According to PBEsol ΔSCF on r2SCAN+rVV10 geometries, a C atom (in C3H8O3V; bonded to 3 H and C; one of 2 alike) of the adsorbed product of the step O-VO(OiPr)2* + H2O → O-VO(OH)(OiPr)* + iPrOH (earlier: VO(OiPr)3 binds at O-H and loses OiPr as iPrOH) on OH-terminated α-cristobalite SiO$_{2}$(101) bearing 4.9 single Si–OH groups per square nanometer (0.61 nm⁻² coverage) (remark: its lab check passed, but had no case like this; the product may have lower forms) has a C 1s BE (vs. E$_{vac}$ of the adsorbate-free surface, one-point calibration to experiment) of 290.08 eV.